* Ga1 In2 P2 Sb1 (#44), Pb-for-Ga substitution, site fraction 1/5: DFT (r2SCAN) ΔE_sub 1.85 eV
* Sr2Ga2Al (C2/m), Cu substituting for Ga (9-fold site), 1 in 12: DFT (PBEsol) ΔE_sub 0.86 eV
* RbLiTe (P4/nmm), Ba substituting for Rb, 1 in 16: SevenNet-l3i5 (machine-learned potential) ΔE_sub -1.39 eV
* Al1 Ge1 Ni4 (#26), In-for-Al substitution, site fraction 1/4: hybrid DFT (HSE06) ΔE_sub 1.66 eV
* Ge1 Li2 Se4 Zn1 (#7), Pb-for-Li substitution (site 1 of 2), site fraction 1/8: PET-MAD-S 1.6+D3(BJ) (machine-learned potential) ΔE_sub 2.26 eV
* γ-Nb4N3 (#139), Co-for-Nb substitution (5-fold site), site fraction 1/20: hybrid DFT (HSE06) ΔE_sub 1.74 eV
* AuSnSb (F-43m), Bi substituting for Sb, 1 in 8: AM05 (remark: doubtful: it includes the strain energy of another functional's geometry) ΔE_sub -0.02 eV
* Co1 Cu2 Ni2 (#164), Pd-for-Co substitution, site fraction 1/7: PET-OMat-S (machine-learned potential) ΔE_sub 0.18 eV